FeOs2RuAl8 (space group Pm) was studied in PBEsol+SOC (remark: doubtful: it includes the strain energy of another functional's geometry), where its E_mix (ref. OsRuAl₄ and FeOsAl₄, both Pmc21) equals -1.231 meV per atom.